Calculated properties

With DFT (r2SCAN), we obtain for Y8C3O (space group R-3m, #166) a superconducting temperature at other mu star (0.10) of 0.00 K and a superconducting temperature at other mu star (0.16) of 0.00 K.